Computed values

## Mo$_{2}$TcNi$_{3}$Si$_{3}$ [Pnma, no. 62]
r2SCAN results
formation energy from the elements: -0.5 eV/atom

## ScTiSbO$_{6}$ [P321, no. 150]
r2SCAN+rVV10 results
formation energy from the elements: -2.8 eV/atom

## BaZrO$_{2}$ [Pma2, no. 28]
r2SCAN results
formation energy from the elements: -2.9 eV/atom

## K$_{2}$LiRhH$_{6}$ [Fm$\bar{3}$m, no. 225]
r2SCAN results
formation energy from the elements: -0.4 eV/atom

## MnSi2 [Cmcm]
r2SCAN results
formation energy from the elements: 0.0 eV/atom

## MgGeBi$_{2}$ [P3m1, no. 156]
r2SCAN+rVV10 results
formation energy from the elements: 0.0 eV/atom

## Zn$_{2}$Nb$_{2}$Se$_{5}$ [C2/m, no. 12]
r2SCAN+rVV10 results
formation energy from the elements: -0.7 eV/atom

## Mg$_{2}$NiSn [P6$_{3}$/mmc, no. 194]
r2SCAN results
formation energy from the elements: -0.2 eV/atom

## Ta$_{2}$VN$_{5}$ [C2/m, no. 12]
r2SCAN results
formation energy from the elements: -1.1 eV/atom

## TiTaCr [C2/c]
r2SCAN results
formation energy from the elements: 0.0 eV/atom

## ZnNiSb2S5 [P2/c]
r2SCAN+rVV10 results
formation energy from the elements: -0.4 eV/atom

## RhSbTeO$_{6}$ [P$\bar{3}$1c, no. 163]
r2SCAN+rVV10 results
formation energy from the elements: -1.2 eV/atom

## Fe4Os [Fmmm]
r2SCAN results
formation energy from the elements: 0.1 eV/atom

## ScGa$_{3}$O$_{6}$ [R$\bar{3}$m, no. 166]
r2SCAN results
formation energy from the elements: -2.4 eV/atom

## Zr$_{2}$Ta$_{2}$Mn$_{3}$ [P6/mmm, no. 191]
r2SCAN results
formation energy from the elements: -0.1 eV/atom

## VNiPt$_{2}$ [I4/mmm, no. 139]
r2SCAN results
formation energy from the elements: -0.5 eV/atom

## Nb2Cr4C3 [P4/nmm]
r2SCAN results
formation energy from the elements: -0.2 eV/atom

## Bi2PdHfSe6 [P21/c]
r2SCAN+rVV10 results
formation energy from the elements: -0.7 eV/atom

## Zr$_{2}$TiO$_{6}$ [P2$_{1}$/c, no. 14]
r2SCAN results
formation energy from the elements: -3.6 eV/atom

## CdGa2Bi2Se [P63mc]
r2SCAN+rVV10 results
formation energy from the elements: -0.2 eV/atom

## K2TlBi2F10 [P21/c]
r2SCAN results
formation energy from the elements: -2.6 eV/atom

## SnWO$_{3}$ [P$\bar{6}$, no. 174]
r2SCAN+rVV10 results
formation energy from the elements: -1.8 eV/atom

## CuCo3O4 [R-3m]
r2SCAN+U results
formation energy from the elements: -1.1 eV/atom

## MoAs [P$\bar{6}$m2, no. 187]
r2SCAN+rVV10 results
formation energy from the elements: -0.3 eV/atom